Formula, System, Theory, Remark, Result
neighbouring Nb_W + C_S defect pair in a free-standing 2H-WS2 monolayer, -, HSE06, -, most stable charge with Fermi level in mid gap -1 e; highest stable charge 0.00 e; lowest stable charge -1 e
Si(111)–SiO2 interface, Si atom (bonded to 4 Si at 2.36 to 2.42 Å; 2.4 Å from the defect's centre; 1.5 Å into the Si from the interface) at a Si vacancy (charge -1; spin moment 1 μB; 0.9 Å into the Si from the interface) in a stack, r²SCAN ΔSCF on HSE06 geometries, atoms' shifts narrowly missed their lab check; one small model of the interface; the mean of any spin-split line; the carrier is trapped on other atoms nearby; the frozen core made Si's shifts 12% too large in test molecules, core-level Si 2p binding-energy shift (relative to the same atom without the defect) -0.40 eV
"amine-functionalized monoclinic HfO2(001) (3.8 bridging NH2 per nm², 3.8 bridging OH per nm²)", "band of the symmetric C-H stretch of CH3 bonded to Si (3 modes per cell) at the reacting site after the step N-H* + SiMe3(NMe2) → N-SiMe3* + HNMe2, 1.1 nm² cell", r²SCAN+rVV10, the product may have lower forms, mean length of the stretching bonds 1.095 Å; Cartesian force constant between the bond's two atoms (along the bond) 29.8 eV/Å²
wurtzite AlN, "Si-vacancy pair (Si_Al–V_Al), net spin 3 μB at charge +1 and 2 μB at charge 0", HSE06, the spin is unsure; such values missed their lab check, "relaxation energy (charge +1, from the geometry of charge 0) 0.63 eV; Huang Rhys factor (charge +1, from the geometry of charge 0) 9.0; effective phonon energy (charge +1, along the +1/0 configuration coordinate) 60 meV; relaxation energy (charge 0, from the geometry of charge +1) 0.52 eV; Huang Rhys factor (charge 0, from the geometry of charge +1) 7.4; effective phonon energy (charge 0, along the +1/0 configuration coordinate) 58 meV"